Crystal  System  Theory  Remark  Quadrupole coupling C_Q of ¹⁷O [MHz]  Field-gradient asymmetry η
InGaZnO4 (amorphous, low density, 5.24 g/cm³)  O atom (neighbours Ga at 1.84 Å (which has 4 O), Zn at 1.88 Å (3 O), In at 2.15 Å (5 O); 2.98 Å from the defect) at an O vacancy (charge +2; the missing O was bonded to 1 In, 1 Ga and 1 Zn; nearest metals In at 2.2 Å, Zn at 2.2 Å, Ga at 2.8 Å, Zn at 3.1 Å and In at 3.5 Å)  HSE06 on r²SCAN geometries  such values missed their lab check; a learned potential made the glass; includes a lasting rearrangement of the glass  6.05  0.33